DFT results

formula; space group; theory; result
Pd2Sc3Zn; P4/mmm, no. 123; r2SCAN; "mean Bader charge (Sc) 1.55 e; mean Bader charge (Pd) -1.68 e; mean Bader charge (Zn) -1.30 e"
Ge4Ni15Sc; P4/mmm, no. 123; r2SCAN; "mean Bader charge (Sc) 1.49 e; mean Bader charge (Ni) -0.16 e; mean Bader charge (Ge) 0.22 e"
KNa4CuO2Te; P4/mmm; r2SCAN; "mean Bader charge (K) 0.74 e; mean Bader charge (Na) 0.84 e; mean Bader charge (Cu) 0.25 e; mean Bader charge (O) -1.40 e; mean Bader charge (Te) -1.57 e"
C10H24Mn2O14; P-1, no. 2; r2SCAN+rVV10; "mean Bader charge (Mn) 1.59 e; mean Bader charge (H) 0.34 e; mean Bader charge (C) 0.67 e; mean Bader charge (O) -1.30 e"
FeMn2NZn; P4/mmm, no. 123; r2SCAN; "mean Bader charge (Mn) 0.75 e; mean Bader charge (Fe) 0.45 e; mean Bader charge (Zn) -0.33 e; mean Bader charge (N) -1.63 e"
CoO3PScSr2; P4/nmm, no. 129; r2SCAN; "mean Bader charge (Sr) 1.55 e; mean Bader charge (Co) 0.15 e; mean Bader charge (Sc) 1.99 e; mean Bader charge (P) -0.88 e; mean Bader charge (O) -1.45 e"
Sr4PtI4; C2/m; r2SCAN+rVV10; "mean Bader charge (Sr) 1.42 e; mean Bader charge (Pt) -2.34 e; mean Bader charge (I) -0.83 e"
FeI4Rb2; P2_1, no. 4; r2SCAN+U+rVV10; "mean Bader charge (Rb) 0.84 e; mean Bader charge (Fe) 1.01 e; mean Bader charge (I) -0.67 e"
Sr2ZnTiS5; Cmc21; r2SCAN; "mean Bader charge (Sr) 1.54 e; mean Bader charge (Zn) 0.92 e; mean Bader charge (Ti) 1.90 e; mean Bader charge (S) -1.18 e"
AuNi6Zn2; C2/m, no. 12; r2SCAN; "mean Bader charge (Ni) -0.02 e; mean Bader charge (Au) -0.64 e; mean Bader charge (Zn) 0.38 e"
Ca3Ga8Mg3; Immm, no. 71; r2SCAN; "mean Bader charge (Ca) 1.35 e; mean Bader charge (Ga) -0.92 e"
CuC10N2H8Br4; P-1, no. 2; r2SCAN+rVV10; "mean Bader charge (N) -1.32 e; mean Bader charge (H) 0.10 e; mean Bader charge (Cu) 0.94 e; mean Bader charge (C) 0.21 e; mean Bader charge (Br) -0.30 e"
CaNi4Si2; P4_2/mnm, no. 136; r2SCAN; "mean Bader charge (Ca) 1.33 e; mean Bader charge (Ni) -0.35 e; mean Bader charge (Si) 0.04 e"
CaIn2LaPd4; P-6m2, no. 187; r2SCAN; "mean Bader charge (Ca) 1.40 e; mean Bader charge (La) 1.55 e; mean Bader charge (Pd) -0.88 e; mean Bader charge (In) 0.28 e"
Au3Sn4As; Cmmm; r2SCAN; "mean Bader charge (Au) -0.77 e; mean Bader charge (Sn) 0.76 e; mean Bader charge (As) -0.71 e"
F6PbPu; R-3m, no. 166; r2SCAN+U; "mean Bader charge (Pb) 1.69 e; mean Bader charge (Pu) 2.77 e; mean Bader charge (F) -0.74 e"